{"compound": "ordered Cd0.5Zn0.5Se", "space_group": "No. 156", "system": "+4.5% [1-100]/[0001] shear strain", "method": "CHGNet 0.3.0 (machine-learned potential)", "strain energy [meV/atom]": 0.351, "τ [GPa]": 0.173}
{"compound": "AlNdGe", "space_group": "No. 109", "system": "(001) in-plane biaxial strain of +2.4%", "method": "SevenNet-l3i5 (machine-learned potential)", "strain energy [meV/atom]": 9.218, "mean biaxial stress (tension positive) [GPa]": 2.713}
{"compound": "Ni9FeMn2", "space_group": "No. 65", "system": "(001) in-plane biaxial strain of +2%", "method": "MEAM (force field)", "strain energy [meV/atom]": 5.787, "mean biaxial stress (tension positive) [GPa]": 4.032}
{"compound": "LuLaRu6Si4", "space_group": "P6/mmm", "system": "-2% biaxial strain in the (0001) plane", "method": "PBEsol", "remark": "doubtful", "strain energy [meV/atom]": 13.57}
{"compound": "Li4BaMgSi2", "space_group": "Pmm2", "system": "-3.6% biaxial strain in the (100) plane, other dimensions held", "method": "PBEsol", "strain energy [meV/atom]": 14.40, "mean biaxial stress (tension positive) [GPa]": -3.225}
{"compound": "lithium indium telluride (LiInTe2)", "space_group": "No. 156", "system": "(0001) in-plane biaxial strain of +2.25%", "method": "PBEsol", "strain energy [meV/atom]": 5.886, "mean biaxial stress (tension positive) [GPa]": 1.273}
{"compound": "cadmium antimonide (CdSb)", "space_group": "No. 61", "system": "(001) in-plane biaxial strain of +0.5%", "method": "PET-OMAD-S (machine-learned potential)", "strain energy [meV/atom]": 0.362, "mean biaxial stress (tension positive) [GPa]": 0.401}
{"compound": "BiAgPCl", "system": "atomically thin sheet, -1% in-plane biaxial strain", "method": "PBEsol", "strain energy [meV/atom]": 1.600, "avg. in-plane σ2D (tension > 0) [N/m]": -0.621}